Calculated properties

GGA-PBEsol gives GaAl7N8 (Cmmm) (-1% biaxial strain in the (001) plane) an energy relative to the unstrained cell of 3.675 meV/atom and a mean in-plane stress, positive in tension of -6.894 GPa.

GGA-PBEsol predicts that In2GaAl2N5 (R3m) (+2% uniaxial strain along [1-100]) has an energy relative to the unstrained cell of 3.334 meV/atom and a uniaxial stress, positive in tension of 4.280 GPa.

MACE-MPA-0+D3(BJ) (machine-learned potential) predicts that monoclinic ordered AlSi0.25Ge0.75P (Cm, monoclinic) (+1% biaxial strain parallel to (001)) has an energy relative to the unstrained cell of 2.160 meV/atom and a mean in-plane stress, positive in tension of 1.640 GPa.

GGA-PBEsol predicts that rhombohedral ordered In0.25Al0.75P0.5Sb0.5 (R3m, rhombohedral) (+1% biaxial strain parallel to (0001)) has an energy relative to the unstrained cell of 2.052 meV/atom and a mean in-plane stress, positive in tension of 1.266 GPa.

r²SCAN predicts that polar orthorhombic HfO2 (Pca21, orthorhombic) (-1% biaxial strain parallel to (001)) has an energy relative to the unstrained cell of 3.420 meV/atom and a mean in-plane stress, positive in tension of -5.015 GPa.

Stillinger-Weber (force field) predicts that rhombohedral ordered Cd0.2Zn0.8Se0.2Te0.8 (R3m, rhombohedral) (+2.4% equibiaxial strain in (10-10), other strain components zero) has an energy relative to the unstrained cell of 12.41 meV/atom and a mean in-plane stress, positive in tension of 2.861 GPa.

r²SCAN+SOC predicts that tetragonal PbSe2Sn (P4/mmm, tetragonal) (-0.8% biaxial strain parallel to (001)) has an energy relative to the unstrained cell of 1.716 meV/atom and a mean in-plane stress, positive in tension of -1.205 GPa.

GGA-PBEsol gives monoclinic AsCa2O7V (Cm, monoclinic) (+0.5% [100] uniaxial strain) an energy relative to the unstrained cell of 0.109 meV/atom and a uniaxial stress, positive in tension of 0.482 GPa.

r²SCAN predicts that monoclinic MgPbSn2Te4 (P2/m, monoclinic) (+3% biaxial strain parallel to (001)) has an energy relative to the unstrained cell of 11.48 meV/atom and a mean in-plane stress, positive in tension of 1.878 GPa.

BEEF-vdW predicts that Ga3AlP4 (P-4m2) (+0.75% biaxial strain in the (001) plane) has an energy relative to the unstrained cell of 0.885 meV/atom and a mean in-plane stress, positive in tension of 0.958 GPa.

WC gives cubic BAs (F-43m) (-2% uniaxial strain along [001]) an energy relative to the unstrained cell of 4.426 meV/atom and a uniaxial stress, positive in tension of -4.902 GPa.

GFN1-xTB (tight binding) predicts that 3R-WSe2 (R3m) (+0.5% biaxial strain in the (0001) plane) (remark: doubtful: it relaxed to a cell whose proportions differ from the given one's by over 8%) has an energy relative to the unstrained cell of 0.584 meV/atom and a mean in-plane stress, positive in tension of 0.993 GPa.

r²SCAN predicts that trigonal AlBPSb (P3m1, trigonal) (+2% biaxial strain parallel to (0001)) has an energy relative to the unstrained cell of 10.68 meV/atom and a mean in-plane stress, positive in tension of 4.246 GPa.

r²SCAN predicts that tetragonal ordered CuIn0.5Al0.5Se2 (I-4, tetragonal) (+1.5% equibiaxial strain in (001), other strain components zero) has an energy relative to the unstrained cell of 4.474 meV/atom and a mean in-plane stress, positive in tension of 1.992 GPa.

AM05 gives orthorhombic NbO4Sc (Cmc21, orthorhombic) (+2.4% equibiaxial strain in (001), other strain components zero) an energy relative to the unstrained cell of 14.12 meV/atom and a mean in-plane stress, positive in tension of 7.003 GPa.

PET-MAD-S 1.6 (machine-learned potential) gives orthorhombic CoHf2N (Cmcm, orthorhombic) (-0.8% [010] uniaxial strain) an energy relative to the unstrained cell of 0.719 meV/atom and a uniaxial stress, positive in tension of -2.102 GPa.

PET-MAD-S 1.6 (machine-learned potential) predicts that tetragonal BMg3N3 (P4/mmm, tetragonal) (-2% biaxial strain parallel to (001)) has an energy relative to the unstrained cell of 8.173 meV/atom and a mean in-plane stress, positive in tension of -6.393 GPa.

PET-OMAD-S (machine-learned potential) gives CoN (F-43m) (-4.5% uniaxial strain along [110], other dimensions held) an energy relative to the unstrained cell of 20.22 meV/atom and a uniaxial stress, positive in tension of -16.16 GPa.

PET-MAD-S 1.6 (machine-learned potential) gives FeNbSb half-Heusler (-2% biaxial strain parallel to (001)) an energy relative to the unstrained cell of 16.25 meV/atom and a mean in-plane stress, positive in tension of -7.696 GPa.

r²SCAN+D3(BJ) gives In4Se3S (R3m) (+1% biaxial strain in the (0001) plane) an energy relative to the unstrained cell of 1.564 meV/atom and a mean in-plane stress, positive in tension of 0.856 GPa.

EAM (force field) gives Co4CuAgAl2 (Cmmm) (+3% biaxial strain in the (001) plane) an energy relative to the unstrained cell of 14.19 meV/atom and a mean in-plane stress, positive in tension of 5.664 GPa.

PET-MAD-S 1.6 (machine-learned potential) predicts that PdIn (Pm-3m) (+2% biaxial strain in the (111) plane) has an energy relative to the unstrained cell of 8.584 meV/atom and a mean in-plane stress, positive in tension of 3.874 GPa.

PET-OMat-S (machine-learned potential) predicts that orthorhombic GaNi2Y2 (Immm, orthorhombic) (+1.5% biaxial strain parallel to (001)) has an energy relative to the unstrained cell of 3.070 meV/atom and a mean in-plane stress, positive in tension of 1.696 GPa.

r²SCAN+D4 predicts that tetragonal ordered ZnSe0.8Te0.2 (I-4m2, tetragonal) (+1% biaxial strain parallel to (100)) has an energy relative to the unstrained cell of 1.762 meV/atom and a mean in-plane stress, positive in tension of 1.186 GPa.

PET-OMat-S (machine-learned potential) gives cubic AuCu4Hf (F-43m, cubic) (-1% biaxial strain parallel to (001)) an energy relative to the unstrained cell of 2.239 meV/atom and a mean in-plane stress, positive in tension of -2.648 GPa.

GGA-PBEsol predicts that BaLaS2F (P4/nmm) (+1% biaxial strain in the (100) plane, other dimensions held) has an energy relative to the unstrained cell of 1.926 meV/atom and a mean in-plane stress, positive in tension of 1.204 GPa.

r²SCAN+D3(BJ) predicts that rhombohedral Br2CY2 (R-3m, rhombohedral) (applied [11-20]–[0001] shear of +2.4%) has an energy relative to the unstrained cell of 0.402 meV/atom and a shear stress of 0.226 GPa.

DFT-LDA predicts that orthorhombic AlKSeTe (I212121, orthorhombic) (+3.6% [010] uniaxial strain) has an energy relative to the unstrained cell of 5.133 meV/atom and a uniaxial stress, positive in tension of 1.502 GPa.

GGA-PBEsol predicts that Sr2Li2HfSe5 (C2/m) (-1.5% biaxial strain in the (001) plane, other dimensions held) has an energy relative to the unstrained cell of 4.073 meV/atom and a mean in-plane stress, positive in tension of -1.911 GPa.

rigid-ion Morse (force field) predicts that SrMg2Ti2O7 (Imm2) (-2% uniaxial strain along [100]) (remark: doubtful) has an energy relative to the unstrained cell of 1.315 meV/atom and a uniaxial stress, positive in tension of -1.835 GPa.

r²SCAN predicts that hexagonal AgAlO2 (P63/mmc, hexagonal) (+2% [0001] uniaxial strain) has an energy relative to the unstrained cell of 6.421 meV/atom and a uniaxial stress, positive in tension of 9.151 GPa.

r²SCAN predicts that 4H-CSi (P63mc, hexagonal) (-3.6% biaxial strain parallel to (0001)) has an energy relative to the unstrained cell of 57.13 meV/atom and a mean in-plane stress, positive in tension of -26.27 GPa.